* BaCuAs(001) surface (P2₁3, cubic), 13.2 Å thick film: r²SCAN calculated band gap 0.9 eV